DFT results

Within PBEsol, monoclinic AlAsGa2InP3 in Cm, No. 8 is found to have a max. Γ phonon freq. (computed cell) of 435.4 cm⁻¹ and an energy of mixing ΔE_mix (reference states: In2Ga2P3As and Al2Ga2P3As, both in space group Fmm2) of -1.701 meV atom⁻¹.

Within SevenNet-l3i5 (machine-learned potential), monoclinic V-Ni compound VNi in P2/m, No. 10 (on the lattice of VRh) is found to have a max. Γ phonon freq. (computed cell) of 195.9 cm⁻¹.

Within PBEsol, KICl in P1 is found to have a max. Γ phonon freq. (computed cell) of 274.9 cm⁻¹ and an energy of mixing ΔE_mix (reference states: KCl2 and KI2, both in space group C2/m) of -20.71 meV atom⁻¹.

monoclinic Cu2GeS2Se2Zn in C2, No. 5 was studied in SevenNet-l3i5 (machine-learned potential), where its max. Γ phonon freq. (computed cell) equals 312.5 cm⁻¹ and its energy of mixing ΔE_mix (reference states: Cu2ZnGeSe4 and Cu2ZnGeS4, both in space group I-42m) equals 3.677 meV atom⁻¹.

monoclinic Cl3FH2Na2 in Pm, No. 6 was studied in r²SCAN, where its max. Γ phonon freq. (computed cell) equals 2666 cm⁻¹.

tetragonal CdHgSe2 (cadmium mercury selenide) in P-4m2, No. 115 was studied in r²SCAN, where its max. Γ phonon freq. (computed cell) equals 180.4 cm⁻¹ and its energy of mixing ΔE_mix (reference states: CdSe and HgSe, both in space group F-43m) equals 5.292 meV atom⁻¹.

Within SevenNet-0 (machine-learned potential), Zr2TiPd3Zn6 in Imm2 is found to have a max. Γ phonon freq. (computed cell) of 212.7 cm⁻¹.

Within SevenNet-0 (machine-learned potential), BaCdPt2In in F222 is found to have a max. Γ phonon freq. (computed cell) of 146.5 cm⁻¹.

cubic InPdF3 (indium palladium fluoride) in Pm-3m, No. 221 was studied in PBEsol, where its max. Γ phonon freq. (computed cell) equals 449.5 cm⁻¹.

stannite Ag2CoS4Sn (+0.8% biaxial strain in the (100) plane) was studied in r²SCAN, where its max. Γ phonon freq. (computed cell) equals 342.8 cm⁻¹, its maximum site-projected spin moment equals 2.374 Bohr magnetons, its energy difference ΔE with respect to the unstrained lattice equals 0.426 meV atom⁻¹ and its mean biaxial stress (tension positive) equals 0.384 GPa.

orthorhombic PbSn3S4 (lead tin sulfide) in Cmmm, No. 65 was studied in WC, where its max. Γ phonon freq. (computed cell) equals 236.7 cm⁻¹.

Within r²SCAN, rhombohedral Ag2CaPbBr6 (silver calcium lead bromide) in R3, No. 146 is found to have a max. Γ phonon freq. (computed cell) of 178.9 cm⁻¹.

monoclinic BrF2K in C2/m, No. 12 was studied in r²SCAN, where its max. Γ phonon freq. (computed cell) equals 460.6 cm⁻¹.

KRbBr2F2 in I4mm was studied in r²SCAN, where its max. Γ phonon freq. (computed cell) equals 296.3 cm⁻¹.

monoclinic Cd3MgS3Te in Cm, No. 8 was studied in HSE06, where its max. Γ phonon freq. (computed cell) equals 331.1 cm⁻¹ and its energy of mixing ΔE_mix (reference states: MgCd3Te4 and MgCd3S4, both in space group I-42m) equals 25.19 meV atom⁻¹.

triclinic InFeF6 (indium iron fluoride) in P-1, No. 2 (-1% uniaxial strain along [11-20]) was studied in HSE06, where its max. Γ phonon freq. (computed cell) equals 635.9 cm⁻¹ and its maximum site-projected spin moment equals 4.289 Bohr magnetons.

orthorhombic Ag2B (silver boride) in Pnnm, No. 58 (on the lattice of Pd2B) was studied in PET-MAD-S 1.6 (machine-learned potential), where its max. Γ phonon freq. (computed cell) equals 648.9 cm⁻¹.

BeZnSe2 in I-42d was studied in PBEsol, where its max. Γ phonon freq. (computed cell) equals 522.7 cm⁻¹.

Within r²SCAN, orthorhombic CdMg2Se3TeZn in Pmm2, No. 25 is found to have a max. Γ phonon freq. (computed cell) of 293.3 cm⁻¹ and an energy of mixing ΔE_mix (reference states: Mg2CdZnTe4 and Mg2CdZnSe4, both in space group Pmm2) of 6.975 meV atom⁻¹.

Within r2SCAN+rVV10, Pb2TeCl2 in C2/m is found to have a max. Γ phonon freq. (computed cell) of 177.1 cm⁻¹.

Within HSE06, MoO3 in P-421m is found to have a max. Γ phonon freq. (computed cell) of 1053 cm⁻¹.

Within PET-OMat-S (machine-learned potential), IrNiGe4 in P4/mmm is found to have a max. Γ phonon freq. (computed cell) of 243.7 cm⁻¹.

tetragonal Cu2MnI4 (copper manganese iodide) in I-42m, No. 121 (on the lattice of Cu2CoI4) was studied in PBEsol, where its max. Γ phonon freq. (computed cell) equals 202.5 cm⁻¹ and its maximum site-projected spin moment equals 4.250 Bohr magnetons.

tetragonal AgSc2BiSe2 (silver scandium bismuth selenide) in I-4m2, No. 119 was studied in PBEsol, where its max. Γ phonon freq. (computed cell) equals 273.3 cm⁻¹.

Within r²SCAN, HgAl2Se2 in C2/m is found to have a max. Γ phonon freq. (computed cell) of 460.8 cm⁻¹.

NbVRu in Cm was studied in MACE-MPA-0 (machine-learned potential), where its max. Γ phonon freq. (computed cell) equals 288.7 cm⁻¹ and its energy of mixing ΔE_mix (reference states: V2Ru and Nb2Ru, both in space group I4/mmm) equals 27.29 meV atom⁻¹.

orthorhombic TiTe2 (titanium telluride) in Pbcn, No. 60 was studied in MACE-MPA-0 (machine-learned potential), where its max. Γ phonon freq. (computed cell) equals 207.6 cm⁻¹.

InGaN2 in P-4m2 was studied in PBEsol, where its max. Γ phonon freq. (computed cell) equals 610.9 cm⁻¹ and its energy of mixing ΔE_mix (reference states: GaN and InN, both in space group F-43m) equals 46.85 meV atom⁻¹.

rhombohedral AuCrS2 (gold chromium sulfide) in R-3m, No. 166 (+1% biaxial strain in the (10-10) plane) was studied in PET-OMat-S (machine-learned potential), where its max. Γ phonon freq. (computed cell) equals 398.6 cm⁻¹, its energy difference ΔE with respect to the unstrained lattice equals 2.393 meV atom⁻¹ and its mean biaxial stress (tension positive) equals 1.986 GPa.

monoclinic SSeZn2 in Cm, No. 8 was studied in r²SCAN, where its max. Γ phonon freq. (computed cell) equals 308.3 cm⁻¹.

monoclinic CuInSSe in Cc, No. 9 was studied in HSE06, where its max. Γ phonon freq. (computed cell) equals 312.3 cm⁻¹.

monoclinic Al4As6In3Sb in Cm, No. 8 was studied in SevenNet-l3i5 (machine-learned potential), where its max. Γ phonon freq. (computed cell) equals 335.1 cm⁻¹.